Simulation summary

formula & case & functional & remark & surface formation energy (mean of both faces, relative to the crystal and free H2O at 0 K) [J m-2] & E$_{ads}$ per H$_{2}$O on the clean slab (negative if exothermic) [eV] \\
\hline
free-standing ($\bar{1}$11) slab of monoclinic (P21/c) Hf$_{0.5}$Zr$_{0.5}$O$_{2}$ with 6 cation layers & Hf and Zr in alternate planes, with 2 H2O taken up on each face per 44 Å² cell & LDA on r²SCAN+rVV10 geometries & the same calculation in r2SCAN+rVV10 missed its lab check & 0.12 & -1.681 \\
a free-standing (011) film of 8 cation layers cut from non-polar orthorhombic (Pbcn) HfO2 & indexed on a 4.9 × 5.7 × 5.2 Å cell, with 3 H2O taken up on each face per 38 Å² cell & one-shot HSE06 on r²SCAN+rVV10 orbitals and geometries & the same calculation in r2SCAN+rVV10 missed its lab check & -0.04 & -1.381 \\